DFT results

1. rhombohedral GaAl$_{4}$P$_{3}$As$_{2}$ (11-20) surface in R3m, rhombohedral, slab thickness = 5.9 Å: WC E$_{vac}$ − E$_{CBM}$ 5.07 eV
2. rhombohedral HfTi$_{3}$N$_{4}$ in R-3m, rhombohedral, point defect Sn$_{\mathrm{Ti}}$ (site 2 of 2), 1-in-12 replacement: PET-MAD-S 1.6 (machine-learned potential) substitution energy E$_{sub}$ 6.32 eV
3. wurtzite InSb (10-10) surface in P6$_{3}$mc, hexagonal, slab thickness = 8.1 Å: LAK (remark: doubtful: it includes the strain energy of another functional's geometry) E$_{surf}$ 0.37 J/m²
4. TaAl3, (100) film, about 8 Å thick: DFT-PBEsol work function Φ 4.18 eV
5. RhIr3O8 in P2/m, neutral O vacancy (site 2 of 4), 24-atom cell, from the pure elements: DFT-PBE defect formation energy 3.07 eV
6. PbSeO3 in P21/m, sheet, 1 layer: vdW-DF2 ionization potential 6.07 eV
7. orthorhombic TiVGe$_{4}$ in F222, orthorhombic: DFT-PBEsol volume per atom 14.8 Å3/atom
8. face-centered cubic Pd, neutral point defect V$_{\mathrm{Pd}}$, 27-atom cell, chemical potentials of the pure elements: EAM (force field) defect formation energy 1.49 eV [experiment: Pd (fcc, Fm-3m): vacancy formation energy 1.85 eV]
9. orthorhombic Mo$_{2}$Re (001) surface in Fmmm, orthorhombic, slab thickness = 13.2 Å: DFT-PBEsol DOS near E$_{F}$ (about ±0.2 eV) 1.079 states/eV per atom
10. δ-MoN in P6$_{3}$mc, hexagonal, point defect C$_{\mathrm{N}}$ (site 2 of 2), 1-in-16 replacement: DFT-PBE lattice parameter along the a axis 5.755 Å, unit-cell parameter c 5.666 Å, average bond length at the dopant site (6 nearest neighbors) 2.167 Å, relative change in volume per atom 0.179 %
11. trigonal InGaO$_{2}$ in P3m1, trigonal, 2D sheet, thickness of 4 layers: DFT (LDA) DOS near E$_{F}$ (about ±0.2 eV) 0.125 states/eV per atom
12. CaH4CdO4 in P2/m: SevenNet-0+D3(BJ) (machine-learned potential) ΔH$_{f}$ -1.56 eV atom⁻¹
13. tetragonal Al$_{2}$CoCu in P4/mmm, tetragonal, point defect Mn$_{\mathrm{Al}}$, x_Mn = 25%: DFT-PBEsol lattice parameter along the a axis 2.843 Å, unit-cell parameter c 5.922 Å, average bond length at the dopant site (14 nearest neighbors) 2.658 Å, relative change in volume per atom -0.366 %
14. K5NaAu2O2 in I4/mmm: DFT-PBEsol density ρ 4.048 g/cm³, average nearest-neighbor distance ⟨d$_{NN}$⟩ 2.694 Å, lattice parameter along the a axis 7.401 Å, unit-cell parameter c 9.652 Å, average distance d$_{avg}$ from K to the 2 nearest atoms 2.611 Å, average distance d$_{avg}$ from Na to the 2 nearest atoms 2.256 Å
15. cuprite-type Ag$_{2}$O (111) surface, slab thickness = 10.9 Å: WC E$_{surf}$ 0.65 J/m²
16. monoclinic KLaAl$_{8}$ (010) surface in C2/m, monoclinic, slab thickness = 8.9 Å: PET-OMat-S (machine-learned potential) E$_{surf}$ 0.75 J/m²